Simulation summary

formula & symmetry & functional & G [GPa] & E [GPa] & transverse contraction ratio & mass density [g/cc] & bulk modulus −V(∂P/∂V) [GPa] & universal anisotropy index (5G_V/G_R + K_V/K_R − 6) \\
\hline
Nb5Pd & Cmmm & r2SCAN & 61.5 & 166 & 0.35 & 9.07 & 185 & 0.22 \\
AuPdHf & I4mm & r2SCAN & 66.5 & 177 & 0.33 & 15.2 & 177 & 1.4 \\
InMg₅Ba₆ & Immm & r2SCAN & 11.7 & 28.8 & 0.23 & 3.56 & 17.8 & 1.9 \\
ZnPtMn & Imm2 & r2SCAN & 60.3 & 160 & 0.32 & 12.1 & 152 & 1.3 \\
Zn₇Pd₂Sc₃ & R-3m & r2SCAN & 41.3 & 109 & 0.33 & 6.85 & 104 & 0.17 \\
C₇H₁₁Cl₄N₂Sb & C2/c & r2SCAN+rVV10 & 4.3 & 11.6 & 0.37 & 2.10 & 14.1 & 7.9 \\
Sn₂CoMg & Cmcm & r2SCAN & 42.3 & 109 & 0.29 & 6.99 & 88.0 & 0.50 \\
K₃NaSe₂O₆ & P-3m1 & r2SCAN & 16.2 & 41.8 & 0.29 & 3.12 & 32.7 & 0.68 \\